compound & symmetry & functional & remark & result \\
\hline
Sn5TeSe4 & C2/m, monoclinic & r2SCAN + SOC & The undoped crystal's own electrons and holes change the coefficient by 10 μV/K or more up to 10¹⁸ per cm³ at 300 K, up to 10¹⁹ at 600 K and up to 10²⁰ at 900 K, and the second set's often at heavier doping and lower temperature too. Those values, of which some even have their sign reversed, hang on the gap, and on giving electrons and holes the same relaxation time. r2SCAN usually makes a gap too narrow. HSE06 gives these bands a gap of 0.14 eV & intrinsic carrier conc. (T = 300 K) 7.9e+17 cm^-3; intrinsic carrier conc. (T = 600 K) 1e+19 cm^-3; intrinsic carrier conc. (T = 900 K) 3.3e+19 cm^-3 \\
WZ InP & - & r2SCAN + SOC & - & intrinsic carrier conc. (T = 600 K) 1.9e+14 cm^-3; intrinsic carrier conc. (T = 900 K) 1.6e+16 cm^-3 \\
silver phosphide (Ag3P11) & Cm, monoclinic & HSE06 + SOC & - & intrinsic carrier conc. (T = 900 K) 1.2e+16 cm^-3 \\
zirconium tin sulfide (Zr3Sn2S8) & C2/m, monoclinic & HSE06 + SOC & - & intrinsic carrier conc. (T = 600 K) 3.2e+15 cm^-3; intrinsic carrier conc. (T = 900 K) 2.1e+17 cm^-3 \\